[a mean-field microkinetic model on r2SCAN+rVV10//rev-vdW-DF2 (worse than guessing on published processes)] thermal ALD of CoSi on Co/Si-terminated CoSi(100) from Co(iPr-amd)2, then SiCl4, then H2, doses: 10 Pa for 2 s then 100 Pa for 10 s then 100 Pa for 10 s, with 5 s purges, iPr-amd: N,N'-diisopropylacetamidinate (remark: this model missed its lab check; growth from the precursor alone may be false; the precursor already loosens a ligand as it lands; the model has no sink for the precursor's carbon, so any that stays limits growth; the precursor may be bound too weakly, as this method favours another spin; the slab's lower magnetic state isn't used; self-limited growth, off the film's composition): net Co loading per cycle at T = 300 °C = 2.8 atoms/nm², net Si loading per cycle at T = 300 °C = 1.5 atoms/nm²
[a mean-field microkinetic model on r2SCAN+rVV10//rev-vdW-DF2 (worse than guessing on published processes)] thermally driven ALD of CoSi2 on cobalt/silicon-terminated CoSi2(110), dosing the diazadiene complex [Co(iPr-dad)2] and then SiH3Cl, doses: 10 Pa for 2 s then 100 Pa for 10 s, with 5 s purges, iPr-dad: 1,4-diisopropyl-1,4-diazabutadiene (remark: this model missed its lab check; the model has no sink for the precursor's carbon, so any that stays limits growth; saturation is unsure, as dense layers rebuild the surface; no growth of CoSi2, with solid C favoured; that may be false, as this functional puts deposition too far uphill): net Co loading per cycle at T = 200 °C = 0.00 atoms/nm², net Si loading per cycle at T = 200 °C = 0.00 atoms/nm²